Simulation summary

compound; symmetry; functional; energy of formation [eV/atom]
Ba₂Zn₂Be₂Mn₂As₂Te₅; I4̄m2; r2SCAN+rVV10; -0.83
Ga₂Ge₃Bi₅; P1; r2SCAN+rVV10; 0.06
CuFe(CO₃)₂; P1̄; r2SCAN+U+rVV10; -1.42
Co₆RhPt; Pmma; r2SCAN meta-GGA; -0.05
TiMn₂C₂; R3̄m; r2SCAN meta-GGA; -0.40
K₇PbBi₂B₁₅O₃₀; R32; r2SCANh; -2.40
Zn₄InP₅; P3̄m1; r2SCAN+rVV10; -0.02
InBi; P63mc; r2SCAN meta-GGA; -0.07
Bi₃NbO₅; P2₁/c; r2SCAN+rVV10; -1.76
TaSn; Pmm2; r2SCAN meta-GGA; 0.05
Ge₅C₂F₂; P1̄; r2SCAN+rVV10; -0.67
YIn₄N₅; Cmc2₁; r2SCAN meta-GGA; -0.42
YZn2MoO6; P21/c; r2SCAN meta-GGA; -2.25
CaZrSe₃; C2/m; r2SCAN meta-GGA; -1.85
Ba₂Au₂Ge₁₅; I4̄; r2SCAN meta-GGA; -0.17
CaLaNi; Cmcm; r2SCAN meta-GGA; -0.17
Pt₂ZrSe₄; C2/m; r2SCAN+rVV10; -0.75
CoMn2S3; I-42d; r2SCAN+rVV10; -0.89
LaTiO2N; Pna21; r2SCANh; -3.01
CoNi4; R-3m; r2SCAN meta-GGA; 0.00
TaIr; P21/m; r2SCAN meta-GGA; -0.65
GeSb₂Se₅; P2₁/c; r2SCAN+rVV10; -0.27
Zn₂S₃; I4₁/amd; r2SCAN+rVV10; -0.71
CsRe₄O₁₂; Im3̄m; r2SCAN meta-GGA; -1.65